Q: What does RPBE on r2SCAN geometries give for the recoil ejection of SiH3 from the surface of Si(111), with one H on each top Si atom, then modified (added H: 6.9 per nm²) (kick along the outward normal to the group SiH3 as a whole, which has 1 Si-Si bond to the surface and whose Si lies 0.68 Å below the highest atom, 1.15 nm² cell at 0 K) (remark: the same calculation in r2SCAN missed its lab check on differences between elements' cohesive energies)?
A: The frozen-atom removal energy (to take neutral SiH3 far away with every atom frozen) is 2.52 eV.

Q: What does PBEsol on HSE06 geometries give for the $\mathrm{Va_{O}}$–$\mathrm{Hf_{Si}}$ pair in α-quartz SiO$_{2}$ (charge -1, spin 1/2, about C1 symmetry, nucleus: O with 2 Si at 1.59 to 1.68 Å, 3.87 Å from the atom with the most spin) (remark: a lower, rearranged state exists)?
A: The isotropic ¹⁷O hyperfine coupling a is -12.8 MHz, the axial ¹⁷O hyperfine coupling b (A∥ = a + 2b) is -2.61 MHz, the quadrupole coupling eQVzz/h of ¹⁷O is -4.61 MHz and the net spin on the atom (in its Voronoi cell) is 0.026 electrons.

Q: What does B2GP-PLYP-D3(BJ)//ωB97X-D3(BJ) give for gaseous HONO (name: nitrous acid)?
A: The vertical ionization energy is 11.64 eV, the adiabatic ionization energy is 10.77 eV and the adiabatic electron affinity is 0.40 eV.

Task: estimate the r2SCAN ΔSCF result for an O atom (neighbours In at 2.06 Å (which has 4 O), In at 2.16 Å (5 O), Zn at 2.16 Å (4 O), In at 2.34 Å (6 O); 2.42 Å from the defect) at an O vacancy (charge +2; the missing O was bonded to 2 In and 2 Zn; nearest metals Zn at 1.9 Å, Zn at 2.3 Å, In at 2.3 Å, In at 3.0 Å and Zn at 3.3 Å) in underdense amorphous InGaZnO$_{4}$ of density 4.75 g/cm³ (remark: not checked against measurements; a learned potential made the glass; the structure isn't a minimum in HSE06; includes a lasting rearrangement of the glass; without the cell's charged background, about 0.2 eV higher per unit of positive charge).
Answer: core-level O 1s binding-energy shift (relative to its element's mean in the defect-free film) -0.04 eV

Task: estimate the RPBE//rev-vdW-DF2 result for CoB (Pnma) (remark: not checked against measurements).
Answer: formation energy -0.37 eV/atom

Q: What does DFT-PBEsol give for migration of the $\mathrm{Mo_{Al}}$–$\mathrm{Va_{Al}}$ pair in fcc Al (path: the lowest for long-range travel) (remark: this method missed its lab check)?
A: The migration volume (positive if pressure raises the barrier) is 2.8 Å³, the slope of the migration barrier with tensile biaxial strain in the (111) plane (minimum over orientations) is -45 meV/%, the slope of the migration barrier with tensile biaxial strain in the (111) plane (maximum over orientations) is 13 meV/%, the slope of the migration barrier with tensile strain under uniaxial stress along [100] (minimum over orientations) is -79 meV/% and the slope of the migration barrier with tensile strain under uniaxial stress along [100] (maximum over orientations) is 33 meV/%.

Q: What does one-shot HSE06 on r2SCAN+rVV10 orbitals and geometries give for a free-standing (110) film of 4 cation layers cut from tetragonal (P42/nmc) Hf0.5Zr0.5O2 (indexed on a 3.6 × 3.6 × 5.2 Å cell, Hf and Zr in alternate planes, with 2 H2O taken up on each face per 26 Å² cell) (remark: the same calculation in r2SCAN+rVV10 missed its lab check; the bare film was held to its symmetry)?
A: The energy change from the bare film (per H2O taken up, negative if favorable) is -1.760 eV.

Q: What does rev-vdW-DF2//r2SCAN+rVV10 give for the reaction N-Hf(NEtMe)3* + N2H4 → N-Hf(NEtMe)2(NHNH2)* + HNEtMe (co-reactant's ligand exchange; following N-H* + Hf(NEtMe)4 → N-Hf(NEtMe)3* + HNEtMe; the grafted Hf is bonded to one NH and one NH2 of the surface) on β-Si$_{3}$N$_{4}$(0001), surface coverage 6.0 NH$_{2}$ nm⁻² and 6.0 NH nm⁻² (1.50 nm² cell) (remark: not checked against measurements)?
A: The adsorption energy before reaction (negative if bound) is -0.76 eV, the reaction energy (from the separated reactants to the separated products) is -0.17 eV, the reaction energy (from the separated reactants to the separated products, at the best site found) is -0.45 eV, the reaction energy (from the separated reactants to the adsorbed products, before desorption) is -0.26 eV and the desorption energy of the gaseous product is 0.09 eV.

Task: estimate the HSE06-D3(BJ)//r2SCAN+rVV10 result for the reaction Ru(PhEt)(Et-chd) → Ru(PhEt)* + Et-chd (Ru(PhEt)(Et-chd) = (1-ethyl-1,4-cyclohexadiene)(ethylbenzene)ruthenium) on non-crystalline Ta$_{2}$O$_{5}$ with 4.7 surface OH groups per square nanometer (1.27 nm² cell) (remark: not checked against measurements; one patch of a glass that a learned potential made; the slab has a lower form).
Answer: reaction energy (from the separated reactants to the adsorbed products) 0.18 eV, reaction energy (from the separated reactants to the separated products) 0.71 eV and desorption energy of the gaseous product 0.53 eV

Q: What does binary-encounter-Bethe (BEB) theory on Hartree-Fock orbitals with an ωB97M-V threshold give for gaseous Ta(CF3)F4 (name: tetrafluoro(trifluoromethyl)tantalum) (remark: not checked against measurements; Hartree-Fock's electronic state may differ from DFT's)?
A: The total electron-impact ionization cross section at 200 eV is 10.1 Å², the total electron-impact ionization cross section at 500 eV is 6.92 Å² and the total electron-impact ionization cross section at 1000 eV is 4.46 Å².

Q: What does HISS give for $\mathrm{C_{N}}$ in wurtzite AlN (P6$_{3}$mc) (net spin 2 μB at charge +1 and 1 μB at charge 0) (remark: from an extrapolated curve; such barriers missed their lab check, and real ones can be far lower)?
A: The classical capture barrier from the configuration-coordinate curves (hole capture at charge 0) is 0.03 eV.

Q: What does DFT-r2SCAN give for the $\mathrm{Ga_{i}}$–$\mathrm{Mg_{Ga}}$ pair in monoclinic Ga$_{2}$O$_{3}$ (charge +2, on the Ga site with 4 O at 1.84 to 1.87 Å and the Ga site with 6 O at 1.94 to 2.07 Å, atom: Ga with 4 O at 1.76 to 1.89 Å and 1 Mg at 2.55 Å, part of the defect)?
A: The Bader charge of Ga (ground state) is 1.83 e.

Q: What does LC-ωPBE-D3(BJ)/SMD//B3LYP-D4 with no outer waters give for the aqueous conversion of [Fe(C2H3O2)(H2O)5]²⁺ (octahedral, sextet, ligand bound by 1 carboxyl O) to [Fe(C2H4O2)(OH)(H2O)4]²⁺ (octahedral, sextet, ligand bound by 1 carboxyl O, protonated at carboxyl O) (balanced by liquid water; ligand, in any protonation state: acetate) (remark: not checked against measurements)?
A: The standard Gibbs energy change at 25 °C is -0.7 kJ/mol.

Q: What does BEEF-vdW on rescaled rev-vdW-DF2 geometries give for Ru in place of one Si atom 4.5 Å below the Si-terminated IrSi(011) surface (axes b < a < c) (remark: the same calculation in rev-vdW-DF2 missed its lab check on pure metals; a whole plane shifted sideways, so it may depend on the slab's size)?
A: The substitution energy (Ru taken from solid Ru, Si returned to solid Si) is 3.16 eV.

Task: estimate the HSE06 on r2SCAN geometries result for a Zn atom (bonded to 4 O; 2.98 Å from the defect) at an O vacancy holding one H (charge -1; as H on metal; the missing O was bonded to 2 In and 1 Zn; nearest metals In at 1.6 Å, In at 2.1 Å, In at 2.2 Å, Zn at 2.6 Å and Zn at 3.1 Å) in amorphous InGaZnO_x (In/Ga/Zn molar ratio 3/1/1) (remark: such values missed their lab check; a learned potential made the glass; it may ionize in a larger cell; metals trap two of the electrons, and in HSE06 such forms are almost never as stable as charge +1).
Answer: quadrupole coupling C_Q of ⁶⁷Zn 21.3 MHz

Q: What does DD-RSH-CAM give for interstitial Zn in MgO (Fm-3m) (remark: a further charge may be stable; a lower state may be missing; this method missed its lab check)?
A: The highest stable charge is 2 e and the lowest stable charge is 0.00 e.

Task: estimate the DFT-PBEsol result for AlN in the flat-layer P6_3/mmc-type hexagonal structure (planarity imposed), 33.3% of cation sites occupied by In (clamped to the wurtzite phase's (0001) plane at +1% biaxial strain, one quasi-random Al32In16N48 cell) (remark: not checked against measurements).
Answer: energy relative to the wurtzite film 429.3 meV per formula unit

Task: estimate the DFT-r2SCAN result for a-In-Ga-Zn-O (In:Ga:Zn = 4:2:3) containing an O_i defect (at a site where it rests at charge 0 as a peroxide ion, with O bonded to In at 2.12 Å, In at 2.20 Å, In at 2.55 Å, and O bonded to Zn at 1.94 Å, In at 2.18 Å, Ga at 2.23 Å) (remark: a learned potential made the glass; not checked against measurements, and a related check on crystals missed; the RPA puts such levels lower in energy; one site in one model; includes a lasting rearrangement of the glass).
Answer: transition level below conduction band (0/-2) 0.67 eV

Q: What does CCSD(T)//ωB97X-D3(BJ) give for the dissociation of an isolated CrO$_{3}$ molecule into CrO$_{2}$ and O⁻ upon capture of a free electron (remark: not checked against measurements; some of this molecule's thresholds have a large triples correction)?
A: The thermochemical threshold energy at 0 K is 3.49 eV.

Q: What does DFT-r2SCAN give for an In atom (bonded to 6 O at 2.06 to 2.37 Å) in amorphous In-Ga-Zn oxide (In:Ga:Zn = 5:1:3) (defect-free, quenched sample 3) (remark: such values missed their lab check, which had only other elements; a learned potential made the glass)?
A: The quadrupole coupling C_Q of ¹¹⁵In is 241 MHz and the field-gradient asymmetry η is 0.57.

Q: What does RPBE on r2SCAN+rVV10 geometries give for one Ag atom on free-standing monolayer 1T-PtS2 with two S vacancies, one in each face and as close as they can be (remark: not checked against measurements; the empty opening is metastable)?
A: The barrier to pass through the sheet from where it lands is 1.77 eV.

Task: estimate the PBE0-D3(BJ)/SMD//B3LYP-D4 result for water-induced Si–O bond rupture in a low-κ organosilicate modeled as a Si(CH$_{3}$)$_{2}$F-OSiH$_{3}$ cluster in aqueous solution (3 further explicit waters, in pure water, associative path) (remark: this method missed its lab check; the change with temperature is unreliable; a lower path may exist).
Answer: log10 of the Eyring rate per bond in s⁻¹ (80 °C, in pure water) -3.9 and log10 of the Eyring rate per bond in s⁻¹ (160 °C, in pure water) -2.5

Q: What does PBE0-D3(BJ)//ωB97X-D3(BJ) give for the gas-phase dissociative electron attachment e⁻ + CoCp(CNMe) → CoCp⁻ + CNMe (CNMe: methyl isocyanide) (remark: not checked against measurements; a structure keeps a stray imaginary mode)?
A: The thermochemical threshold energy at 0 K is 1.32 eV.

Task: estimate the detailed balance with unit sticking on r2SCAN+rVV10//rev-vdW-DF2 result for Cl(ads) on HfSi(210) (Si termination, cell axes b < c < a) (remark: the same calculation in rev-vdW-DF2 missed its lab check on binding energies).
Answer: log10 of the desorption rate constant in s⁻¹ (200 °C) -29.2, log10 of the desorption rate constant in s⁻¹ (300 °C) -21.7 and log10 of the desorption rate constant in s⁻¹ (400 °C) -16.4